Calculated properties

We ran r²SCAN on Y₂MgGeO₆ (Pmc2₁) and found that its crystallographic density D_x is 4.92 g cm⁻³, its energy relative to competing phases is 58 meV per atom and its cohesive energy (E_coh) is 6.17 eV per atom.